{"formula": "Al2ScN3", "sg": "Cm", "xc": "LDA", "average distance between Sc and its 4 nearest neighbours [angstrom]": 2.055}
{"formula": "Sc4GaInN6", "sg": "Cm", "xc": "PBEsol", "average distance between Sc and its 4 nearest neighbours [angstrom]": 2.136}